First-principles data

Q: What does DFT-PBEsol give for a neutral vacancy on the Al sublattice (site 3 of 6) in trigonal Al₃As₂Sb [P3m1] (48-atom cell, from the pure elements) (remark: doubtful)?
A: The defect formation energy is 2.92 eV.

Q: What does SevenNet-0 (machine-learned potential) give for hexagonal YGaPb [P6̄2m]?
A: The bulk modulus is 55 GPa.

Q: What does HSE06@PBE give for neutral Mg on the Cd site in tetragonal Mg₂CdZnO₄ [P4/mmm] (32-atom cell)?
A: The calculated widest gap near the Fermi level is 1.833 eV and the calculated gap between filled and empty levels is 1.833 eV.

Task: estimate the DFT-PBEsol result for hexagonal MnB₂ [P6/mmm].
Answer: density of states within about 0.4 eV of the Fermi level 0.268 states/eV per atom and largest spin moment on one atom 2.150 μB
Measurements on it find an ordered moment of 2.6 μB (for Mn, 77 K).

Q: What does DFT-PBEsol give for the (11-20) surface of hcp Y [P63/mmc] (7.2 Å film)?
A: The density of states within about 0.2 eV of the Fermi level is 1.863 states/eV per atom.

Task: estimate the DFT (LDA) result for orthorhombic HfZrAl [Ima2].
Answer: density of states within about 0.4 eV of the Fermi level 1.006 states/eV per atom

Q: What does HSE03 give for a (010) slab of orthorhombic InAlP₂ [Pmc2₁] (13.8 Å film)?
A: The electron affinity is 3.74 eV.

Q: What does DFT-PBE give for orthorhombic BaSn [Cmcm]?
A: The density of states within about 0.2 eV of the Fermi level is 0.404 states/eV per atom.